At the Boltzmann equation in r2SCAN, with Ge's mass set to 28.1 level, BeGeN2 (space group I-42d) (temperature: 300, mass of: Ge, mass: 28.1) shows a Tr(κph)/3 at T = 300 K from the phonon Boltzmann equation at the r2SCAN level, with one atomic species assigned a different mass of 132.52 W/(m K), a lattice thermal conductivity along the most conductive direction at 300 K (BTE, r2SCAN, atomic mass of one element changed) of 145.53 W/(m K), a κ_lat along the lowest-conductivity axis (T = 300 K, BTE, r²SCAN, mass of one atomic species changed) of 126.02 W/(m K), a κL,max/κL,min at 300 K (r²SCAN, BTE, mass of one element modified) of 1.15, a direction-averaged κL at 300 K without isotope scattering (r2SCAN phonon BTE, modified atomic mass for one element) of 146.21 W/(m K) and a r²SCAN BTE mode-averaged phonon linewidth normalized by frequency at 300 K with mass substitution on one element of 0.17 %.